r2SCAN+rVV10 gives the band of the Si-O stretch of OH bonded to Si (mixed with the bend of OH bonded to Si; motion of the slab's own bonds; 7 modes per cell) at the reacting site before the step O-SiMe3* + BCl3 → O-BCl2* + SiMe3Cl (earlier: SiMe3(NMe2) binds at O-H and loses NMe2 as HNMe2) on α-cristobalite SiO2(101) with 4.9 single silanols per nm² (1.6 nm² cell) (remark: not checked against measurements) an IR intensity per cell with the field normal to the surface of 580 km/mol.